Q: What does PBEsol give for FeNaS₃ in R3̄ (-2% (0001) biaxial strain) (remark: without LO-TO splitting)?
A: The highest zone-center phonon frequency is 456 cm-1.

Q: What does PET-OMat-S (machine-learned potential) give for Co₂ZrHfAs₂ in P4̄m2 (same cell size and shape as HfZrIr₂As₂) (remark: without LO-TO splitting)?
A: The highest zone-center phonon frequency is 205 cm-1.

Task: estimate the PBEsol result for ZrScPSe in R3m (remark: without LO-TO splitting).
Answer: highest zone-center phonon frequency 385 cm-1

Q: What does SevenNet-l3i5 (machine-learned potential) give for Al₂In₃AsSb₄ in R3m (-0.5% (0001) biaxial strain) (remark: without LO-TO splitting)?
A: The highest zone-center phonon frequency is 320 cm-1.

Task: estimate the r2SCAN result for Sn₂Rh in Fm3̄m (remark: without LO-TO splitting).
Answer: highest zone-center phonon frequency 162 cm-1

Task: estimate the HSE06 result for sodalite-type Al₆Ca₄O₁₃ (remark: without LO-TO splitting).
Answer: highest zone-center phonon frequency 869 cm-1

Task: estimate the PBEsol result for Al₂GaN₃ in I4̄m2 (uniaxial [001] strain of -1.5%) (remark: without LO-TO splitting).
Answer: highest zone-center phonon frequency 765 cm-1

Q: What does r2SCAN give for CdRb₂F₂I₂ in I4/mmm (biaxially strained by -1.5% in the (001) plane, cell otherwise fixed) (remark: without LO-TO splitting)?
A: The highest zone-center phonon frequency is 229 cm-1.

Task: estimate the MACE-MPA-0 (machine-learned potential) result for Mo3Cr in Immm (remark: without LO-TO splitting).
Answer: highest zone-center phonon frequency 240 cm-1

Q: What does PET-MAD-S 1.6 (machine-learned potential) give for WC-type MoN (sheared by +2.25% between the [11̄00] and [112̄0] axes) (remark: without LO-TO splitting)?
A: The highest zone-center phonon frequency is 405 cm-1.

Task: estimate the r2SCAN result for MnSr₂O₃ in Immm (same cell size and shape as Sr₂CuO₃) (remark: without LO-TO splitting).
Answer: highest zone-center phonon frequency 521 cm-1

Q: What does r2SCAN give for CsCdInBr2Cl4 in C2 (on the lattice of CsZnInBr2Cl4) (remark: without LO-TO splitting)?
A: The highest zone-center phonon frequency is 270 cm-1.

Q: What does PBEsol give for TlBa₂SbO₆ in I4/m (external pressure of 4 GPa) (remark: without LO-TO splitting)?
A: The highest zone-center phonon frequency is 705 cm-1.

Q: What does r2SCAN give for Sc₂Te₃ in C2/c (remark: without LO-TO splitting)?
A: The highest zone-center phonon frequency is 259 cm-1.

Task: estimate the r2SCAN result for Ga₂In₂As₃Sb in P3m1 (biaxially strained by +1% in the (0001) plane, cell otherwise fixed) (remark: without LO-TO splitting).
Answer: highest zone-center phonon frequency 247 cm-1

Q: What does PBEsol give for CuY₂La in P4mm (remark: without LO-TO splitting)?
A: The highest zone-center phonon frequency is 133 cm-1.

Task: estimate the PBEsol result for Fe₄RuNb in F4̄3m (remark: without LO-TO splitting).
Answer: highest zone-center phonon frequency 390 cm-1

Task: estimate the PBEsol result for CdHOBr in P6₃mc (+4.5% (0001) biaxial strain) (remark: without LO-TO splitting).
Answer: highest zone-center phonon frequency 3545 cm-1

Task: estimate the HSE06+D3(BJ) result for C₂F₆S in P2₁/m (external pressure of 4 GPa) (remark: without LO-TO splitting).
Answer: highest zone-center phonon frequency 1901 cm-1

Task: estimate the PBEsol result for B₃PAsSb in P3m1 (-1.5% (0001) biaxial strain) (remark: without LO-TO splitting).
Answer: highest zone-center phonon frequency 788 cm-1

Task: estimate the HSE06+D3(BJ) result for Sn₂HfS₆ in P3̄1m (remark: without LO-TO splitting).
Answer: highest zone-center phonon frequency 346 cm-1

Measurements on unstrained Bi (rhombohedral, R-3m) find a highest zone-centre phonon of 90 cm⁻¹ (single crystal, 300 K, Raman scattering).
Q: What does HSE06 give for rhombohedral Bi in R3̄m (+1.6% (112̄0) biaxial strain) (remark: without LO-TO splitting)?
A: The highest zone-center phonon frequency is 117 cm-1.

Q: What does MACE-MPA-0 (machine-learned potential) give for ZnNiSc₂ in P4/mmm (remark: without LO-TO splitting)?
A: The highest zone-center phonon frequency is 195 cm-1.

Task: estimate the rVV10 result for MoHfS₄ in R3m (remark: without LO-TO splitting).
Answer: highest zone-center phonon frequency 406 cm-1